First-principles data

compound; space group; theory; result
Ag2GeTeS2; Imm2; an optimally tuned hybrid with spin-orbit coupling; calculated band gap 1.09 eV
FePd6Bi; Fm-3m; r²SCAN; energy of formation -0.16 eV/atom